DFT results

Within optB86b-vdW, a 5-layer stack of BN in Ab Ca Ab Ba Ab stacking (anion positions in capital letters, lowest atomic plane first) (remark: not checked against measurements) is found to have a ΔV (electrostatic potential averaged over atomic sites, layer 2 − layer 1, counted from the bottom) of -112.6 mV, a ΔV (electrostatic potential averaged over atomic sites, layer 3 − layer 2, counted from the bottom) of 139.7 mV, a ΔV (electrostatic potential averaged over atomic sites, layer 4 − layer 3, counted from the bottom) of 3.7 mV and a ΔV (electrostatic potential averaged over atomic sites, layer 5 − layer 4, counted from the bottom) of -23.8 mV.
5L-MoS₂ in the AbA BcB AbA CaC AcA configuration (anion positions in capital letters, lowest atomic plane first) was studied in optB86b-vdW (remark: not checked against measurements), where its ΔV (electrostatic potential averaged over atomic sites, layer 2 − layer 1, counted from the bottom) equals -48.6 mV, its ΔV (electrostatic potential averaged over atomic sites, layer 3 − layer 2, counted from the bottom) equals 57.8 mV, its ΔV (electrostatic potential averaged over atomic sites, layer 4 − layer 3, counted from the bottom) equals 57.9 mV and its ΔV (electrostatic potential averaged over atomic sites, layer 5 − layer 4, counted from the bottom) equals -7.9 mV.
Within LDA, a 4-layer stack of WS2 in AbA CaC AbA BaB stacking (sites lettered from the bottom, anions in capitals) (remark: not checked against measurements) is found to have a ΔV (electrostatic potential averaged over atomic sites, layer 2 − layer 1, counted from the bottom) of 90.4 mV, a ΔV (electrostatic potential averaged over atomic sites, layer 3 − layer 2, counted from the bottom) of -78.4 mV and a ΔV (electrostatic potential averaged over atomic sites, layer 4 − layer 3, counted from the bottom) of -12.9 mV.
Within optB86b-vdW, a 5-layer stack of WSe2 in AbA BcB CbC BcB CbC stacking (anion positions in capital letters, lowest atomic plane first) (remark: not checked against measurements) is found to have a ΔV (electrostatic potential averaged over atomic sites, layer 2 − layer 1, counted from the bottom) of -40.3 mV, a ΔV (electrostatic potential averaged over atomic sites, layer 3 − layer 2, counted from the bottom) of -1.0 mV, a ΔV (electrostatic potential averaged over atomic sites, layer 4 − layer 3, counted from the bottom) of -0.1 mV and a ΔV (electrostatic potential averaged over atomic sites, layer 5 − layer 4, counted from the bottom) of -8.8 mV.